r2SCAN+rVV10 run on polar orthorhombic (Pca2_1) HfO2, Sr on 3.12% of cation sites, compensating O vacancies on 1.56% of O sites, uncompensated O vacancies on 3.12% of O sites, stress-free, one quasi-random Hf31SrO61 cell finished: mean Bader charge on Sr atoms = 1.58 e, mean Bader charge on Hf atoms = 2.64 e, mean Bader charge on O atoms = -1.37 e